DFT results

rhombohedral SrNi2TeO6 in R3
functional: r²SCAN+U
phonon free energy F_ph(50 K): 65 meV atom⁻¹
phonon free energy F_ph(100 K): 63 meV atom⁻¹
phonon free energy F_ph(200 K): 54 meV atom⁻¹
phonon free energy F_ph(298 K): 38 meV atom⁻¹
phonon free energy F_ph(600 K): -49 meV atom⁻¹
phonon free energy F_ph(1000 K): -220 meV atom⁻¹

orthorhombic Tb(SeO3)Cl in Pnma
functional: DFT-r2SCAN
phonon free energy F_ph(50 K): 56 meV atom⁻¹
phonon free energy F_ph(100 K): 53 meV atom⁻¹
phonon free energy F_ph(200 K): 37 meV atom⁻¹
phonon free energy F_ph(298 K): 13 meV atom⁻¹
phonon free energy F_ph(600 K): -97 meV atom⁻¹
phonon free energy F_ph(1000 K): -300 meV atom⁻¹

tetragonal indium in I4/mmm
functional: DFT-r2SCAN
phonon free energy F_ph(50 K): 7 meV atom⁻¹
phonon free energy F_ph(100 K): -6 meV atom⁻¹
phonon free energy F_ph(200 K): -50 meV atom⁻¹
phonon free energy F_ph(298 K): -105 meV atom⁻¹
phonon free energy F_ph(600 K): -320 meV atom⁻¹
phonon free energy F_ph(1000 K): -666 meV atom⁻¹

L12 FePt3
functional: DFT-r2SCAN
phonon free energy F_ph(50 K): 24 meV atom⁻¹
phonon free energy F_ph(100 K): 20 meV atom⁻¹
phonon free energy F_ph(200 K): -3 meV atom⁻¹
phonon free energy F_ph(298 K): -37 meV atom⁻¹
phonon free energy F_ph(600 K): -185 meV atom⁻¹
phonon free energy F_ph(1000 K): -441 meV atom⁻¹

K2B6H6 in Fm-3m
functional: DFT-r2SCAN
phonon free energy F_ph(50 K): 160 meV atom⁻¹
phonon free energy F_ph(100 K): 158 meV atom⁻¹
phonon free energy F_ph(200 K): 150 meV atom⁻¹
phonon free energy F_ph(298 K): 138 meV atom⁻¹
phonon free energy F_ph(600 K): 79 meV atom⁻¹
phonon free energy F_ph(1000 K): -43 meV atom⁻¹

α-VO(TeO3) in P2_1/c
functional: r²SCAN+U
phonon free energy F_ph(50 K): 70 meV atom⁻¹
phonon free energy F_ph(100 K): 68 meV atom⁻¹
phonon free energy F_ph(200 K): 60 meV atom⁻¹
phonon free energy F_ph(298 K): 44 meV atom⁻¹
phonon free energy F_ph(600 K): -40 meV atom⁻¹
phonon free energy F_ph(1000 K): -206 meV atom⁻¹

monoclinic BaNp(PO4)2 in C2/c
functional: DFT-r2SCAN
phonon free energy F_ph(50 K): 84 meV atom⁻¹
phonon free energy F_ph(100 K): 82 meV atom⁻¹
phonon free energy F_ph(200 K): 72 meV atom⁻¹
phonon free energy F_ph(298 K): 55 meV atom⁻¹
phonon free energy F_ph(600 K): -29 meV atom⁻¹
phonon free energy F_ph(1000 K): -193 meV atom⁻¹

MgCoO2 in P21/m
functional: r²SCAN+U
phonon free energy F_ph(50 K): 65 meV atom⁻¹
phonon free energy F_ph(100 K): 64 meV atom⁻¹
phonon free energy F_ph(200 K): 58 meV atom⁻¹
phonon free energy F_ph(298 K): 44 meV atom⁻¹
phonon free energy F_ph(600 K): -35 meV atom⁻¹
phonon free energy F_ph(1000 K): -196 meV atom⁻¹

WCl6 in P-3m1
functional: r²SCAN+rVV10
phonon free energy F_ph(50 K): 34 meV atom⁻¹
phonon free energy F_ph(100 K): 29 meV atom⁻¹
phonon free energy F_ph(200 K): 8 meV atom⁻¹
phonon free energy F_ph(298 K): -24 meV atom⁻¹
phonon free energy F_ph(600 K): -162 meV atom⁻¹
phonon free energy F_ph(1000 K): -404 meV atom⁻¹

monoclinic Ba6Sc2Al4O15 in P2/c
functional: DFT-r2SCAN
phonon free energy F_ph(50 K): 62 meV atom⁻¹
phonon free energy F_ph(100 K): 60 meV atom⁻¹
phonon free energy F_ph(200 K): 48 meV atom⁻¹
phonon free energy F_ph(298 K): 29 meV atom⁻¹
phonon free energy F_ph(600 K): -67 meV atom⁻¹
phonon free energy F_ph(1000 K): -251 meV atom⁻¹

monoclinic Sr2Bi2O2S3 in C2/m
functional: DFT-r2SCAN
phonon free energy F_ph(50 K): 35 meV atom⁻¹
phonon free energy F_ph(100 K): 30 meV atom⁻¹
phonon free energy F_ph(200 K): 10 meV atom⁻¹
phonon free energy F_ph(298 K): -20 meV atom⁻¹
phonon free energy F_ph(600 K): -155 meV atom⁻¹
phonon free energy F_ph(1000 K): -393 meV atom⁻¹

tetragonal CaZrV2O8 in I-4m2
functional: DFT-r2SCAN
phonon free energy F_ph(50 K): 74 meV atom⁻¹
phonon free energy F_ph(100 K): 73 meV atom⁻¹
phonon free energy F_ph(200 K): 64 meV atom⁻¹
phonon free energy F_ph(298 K): 49 meV atom⁻¹
phonon free energy F_ph(600 K): -33 meV atom⁻¹
phonon free energy F_ph(1000 K): -196 meV atom⁻¹

tetragonal Sr4CaF10 in I4/m
functional: DFT-r2SCAN
phonon free energy F_ph(50 K): 41 meV atom⁻¹
phonon free energy F_ph(100 K): 39 meV atom⁻¹
phonon free energy F_ph(200 K): 27 meV atom⁻¹
phonon free energy F_ph(298 K): 4 meV atom⁻¹
phonon free energy F_ph(600 K): -107 meV atom⁻¹
phonon free energy F_ph(1000 K): -313 meV atom⁻¹

orthorhombic molybdenum diphosphide in Cmc2_1
functional: DFT-r2SCAN
phonon free energy F_ph(50 K): 56 meV atom⁻¹
phonon free energy F_ph(100 K): 55 meV atom⁻¹
phonon free energy F_ph(200 K): 47 meV atom⁻¹
phonon free energy F_ph(298 K): 31 meV atom⁻¹
phonon free energy F_ph(600 K): -57 meV atom⁻¹
phonon free energy F_ph(1000 K): -230 meV atom⁻¹

tetragonal CaRu2Ge2 in I4/mmm
functional: DFT-r2SCAN
phonon free energy F_ph(50 K): 34 meV atom⁻¹
phonon free energy F_ph(100 K): 31 meV atom⁻¹
phonon free energy F_ph(200 K): 15 meV atom⁻¹
phonon free energy F_ph(298 K): -13 meV atom⁻¹
phonon free energy F_ph(600 K): -138 meV atom⁻¹
phonon free energy F_ph(1000 K): -364 meV atom⁻¹

TbAsO4 in I41/amd
functional: DFT-r2SCAN
phonon free energy F_ph(50 K): 72 meV atom⁻¹
phonon free energy F_ph(100 K): 71 meV atom⁻¹
phonon free energy F_ph(200 K): 61 meV atom⁻¹
phonon free energy F_ph(298 K): 44 meV atom⁻¹
phonon free energy F_ph(600 K): -42 meV atom⁻¹
phonon free energy F_ph(1000 K): -211 meV atom⁻¹

monoclinic RuO(PO4) in C2/c
functional: DFT-r2SCAN
phonon free energy F_ph(50 K): 90 meV atom⁻¹
phonon free energy F_ph(100 K): 89 meV atom⁻¹
phonon free energy F_ph(200 K): 83 meV atom⁻¹
phonon free energy F_ph(298 K): 70 meV atom⁻¹
phonon free energy F_ph(600 K): 0.0 meV atom⁻¹
phonon free energy F_ph(1000 K): -144 meV atom⁻¹

NdP3O9 in C2221
functional: DFT-r2SCAN
phonon free energy F_ph(50 K): 97 meV atom⁻¹
phonon free energy F_ph(100 K): 95 meV atom⁻¹
phonon free energy F_ph(200 K): 87 meV atom⁻¹
phonon free energy F_ph(298 K): 72 meV atom⁻¹
phonon free energy F_ph(600 K): -3 meV atom⁻¹
phonon free energy F_ph(1000 K): -153 meV atom⁻¹

PrNbO4 in C2/c
functional: DFT-r2SCAN
phonon free energy F_ph(50 K): 65 meV atom⁻¹
phonon free energy F_ph(100 K): 63 meV atom⁻¹
phonon free energy F_ph(200 K): 53 meV atom⁻¹
phonon free energy F_ph(298 K): 35 meV atom⁻¹
phonon free energy F_ph(600 K): -56 meV atom⁻¹
phonon free energy F_ph(1000 K): -232 meV atom⁻¹

K2C3O3N3H in Cmcm
functional: DFT-r2SCAN
phonon free energy F_ph(50 K): 132 meV atom⁻¹
phonon free energy F_ph(100 K): 130 meV atom⁻¹
phonon free energy F_ph(200 K): 120 meV atom⁻¹
phonon free energy F_ph(298 K): 105 meV atom⁻¹
phonon free energy F_ph(600 K): 31 meV atom⁻¹
phonon free energy F_ph(1000 K): -112 meV atom⁻¹

triclinic FeVMoO7 in P-1
functional: r²SCAN+U
phonon free energy F_ph(50 K): 73 meV atom⁻¹
phonon free energy F_ph(100 K): 71 meV atom⁻¹
phonon free energy F_ph(200 K): 61 meV atom⁻¹
phonon free energy F_ph(298 K): 43 meV atom⁻¹
phonon free energy F_ph(600 K): -46 meV atom⁻¹
phonon free energy F_ph(1000 K): -218 meV atom⁻¹

monoclinic AgIrF5 in C2/c
functional: DFT-r2SCAN
phonon free energy F_ph(50 K): 49 meV atom⁻¹
phonon free energy F_ph(100 K): 45 meV atom⁻¹
phonon free energy F_ph(200 K): 28 meV atom⁻¹
phonon free energy F_ph(298 K): 2 meV atom⁻¹
phonon free energy F_ph(600 K): -116 meV atom⁻¹
phonon free energy F_ph(1000 K): -329 meV atom⁻¹

orthorhombic IrGeP in Pmn2_1
functional: DFT-r2SCAN
phonon free energy F_ph(50 K): 44 meV atom⁻¹
phonon free energy F_ph(100 K): 42 meV atom⁻¹
phonon free energy F_ph(200 K): 29 meV atom⁻¹
phonon free energy F_ph(298 K): 7 meV atom⁻¹
phonon free energy F_ph(600 K): -102 meV atom⁻¹
phonon free energy F_ph(1000 K): -305 meV atom⁻¹

åkermanite-type Ba2CoGe2O7
functional: r²SCAN+U
phonon free energy F_ph(50 K): 61 meV atom⁻¹
phonon free energy F_ph(100 K): 59 meV atom⁻¹
phonon free energy F_ph(200 K): 46 meV atom⁻¹
phonon free energy F_ph(298 K): 25 meV atom⁻¹
phonon free energy F_ph(600 K): -76 meV atom⁻¹
phonon free energy F_ph(1000 K): -265 meV atom⁻¹